Simulation summary

otherwise uncovered (10-10) GaN at a lateral lattice strain of +3.0%, reaction NH3(g) + CH3* → NH2* + CH4(g) (exchange with a surface group; the molecule's H atom bonds to the surface group's C atom, and the rest of the molecule stays on the surface) at a surface Ga atom, H on an adjacent N, 1.40 nm² surface cell; r2SCAN+rVV10; Bader charge of the reacting Ga atom at the transition state 1.64 e; Bader charge of the reacting C atom at the transition state -0.41 e; Bader charge of the reacting N atom at the transition state -1.26 e; Bader charge of the reacting H atom at the transition state 0.34 e